## intermetallic LiYSnBi (space group P4/nmm, no. 129), wavelength: 1550, thickness: 10
r²SCAN, for the best-conducting or the mean polarisation results
remark: above a zero of ε1 at 1.99 eV that is too damped to count
energy of the lowest plasmon for the best-conducting or the mean polarisation: 13.71 eV

## GeClF2 (space group I4/mcm, no. 140)
r²SCAN+rVV10 results
formation energy: -1.76 eV per atom

## calcium nitride CaN4 (space group Pnma, no. 62), wavelength: 532, thickness: 10
PBEsol, from the optical spectrum results
plasma energy of the free electrons: 2.13 eV

## Li2Ti2CoIrSi2 (space group I-42d, no. 122), temperature: 300
r²SCAN results
lattice thermal conductivity in its best direction at 300 K by the Boltzmann equation in r2SCAN: 11.74 W/(m K)
mean lattice thermal conductivity with one isotope of each element at 300 K by the Boltzmann equation in r2SCAN: 11.86 W/(m K)
share of the heat-carrying phonons' scattering that is by four-phonon collisions at 300 K by the Boltzmann equation in r2SCAN: 2.0 %
free path beyond which half of the heat is carried at 300 K by the Boltzmann equation in r2SCAN: 90.8 nm
lattice thermal conductivity along a at 300 K by the Boltzmann equation in r2SCAN: 11.74 W/(m K)
lattice thermal conductivity along b at 300 K by the Boltzmann equation in r2SCAN: 11.74 W/(m K)

## Co8Pt (space group I4/mmm), (100) surface
r²SCAN results
surface energy: 2.39 J/m²

## Cu4GeO4 (space group P4_2/nmc, no. 137)
r²SCAN+U results
highest vibration at Γ, without the longitudinal shift: 789 cm⁻¹
share of the strongest infrared line in the strength of all: 32 %
strength of the strongest infrared line: 755 km/mol per formula unit
strength per volume of all the infrared lines: 16.27 km/mol per Å³

## lutetium nickel phosphide Lu2NiP2 (space group P6_3/mmc, no. 194)
HSE06 results
calculated band gap: 0.00 eV

## cesium sodium indium oxide Cs2Na3InO4 (space group P2_1/c, no. 14)
the Bethe-Salpeter equation (on r²SCAN's bands, from G0W0's gap) results
calculated photon energy of the first bright exciton (counted from G0W0's gap): 3.92 eV

## MgZn2O3 (space group Immm)
r²SCAN results
density: 5.87 g/cm³
energy above competing phases: 65 meV/atom
cohesive energy: 4.21 eV/atom

## delafossite silver gallium oxide (space group R-3m, no. 166), carriers: electrons
PBEsol, with the gap widened to HSE06's results
electronic permittivity with the gap widened to HSE06's: 5.3
static permittivity with the gap widened to HSE06's: 10.5

## Ti3Sn2O8 (space group R-3m)
r²SCAN results
density: 4.06 g/cm³
cohesive energy: 6.00 eV/atom

## hafnium tin sulfide HfSnS3 (space group P2_1/c, no. 14)
r²SCAN+rVV10 results
shear modulus: 32 GPa
Young's modulus: 77 GPa

## intermetallic Mo2CuGa2Al3 (space group P-4m2, no. 115)
r²SCAN results
volume: 14.4 Å³ per atom

## BiAlSb2O8 (space group C2/c, no. 15), temperature: 300
Boltzmann equation in PET-MAD, on a structure that the potential relaxed and DFT didn't results
share of the lattice thermal conductivity that is tunnelling between modes at 300 K by the Boltzmann equation in a learned potential: 5.42 %
share of the heat-carrying phonons' scattering that is by four-phonon collisions at 300 K by the Boltzmann equation in a learned potential: 3.6 %
free path beyond which half of the heat is carried at 300 K by the Boltzmann equation in a learned potential: 26.8 nm
lattice thermal conductivity along a at 300 K by the Boltzmann equation in a learned potential: 5.85 W/(m K)
lattice thermal conductivity along b at 300 K by the Boltzmann equation in a learned potential: 6.40 W/(m K)
lattice thermal conductivity along c at 300 K by the Boltzmann equation in a learned potential: 8.89 W/(m K)

## Ti2Nb2O9 (space group Pmmn)
r²SCAN results
bulk modulus: 124 GPa

## Mn3NbO8 (space group Immm)
HSE06 results
net magnetic moment: 0.00 μB per atom

## Na3Li2Cu3Ti4O12 (space group C2/m, no. 12)
r²SCANh results
volume: 10.7 Å³ per atom

## bismuth rhodium selenide BiRhSe (space group P2_13, no. 198)
HSE06 results
calculated least direct gap: 1.02 eV

## CsBaAsSe4 (space group Pnma, no. 62)
HSE06 results
calculated band gap: 1.89 eV

## holmium rhodium oxide HoRhO3 (space group P2_1/m, no. 11)
r²SCAN+U results
volume: 12.3 Å³ per atom

## sodium scandium arsenide Na4ScAs (space group P4/nmm, no. 129), (1 1 1)-oriented surface
r²SCAN results
work function: 2.87 eV

## BaZn(CO3)2 (space group R-3c, no. 167)
HSE06 results
calculated least direct gap: 5.98 eV
density: 4.26 g/cm³
energy above competing phases: 29 meV/atom

## AsTe2 (space group P2_1/c, no. 14)
r²SCAN+rVV10 results
bulk modulus: 18 GPa

## KAsP2O7 (space group C2)
HSE06, on the structure from r²SCAN, of the electrons alone, at long wavelengths results
birefringence in HSE06: 0.138
refractive index in HSE06: 1.617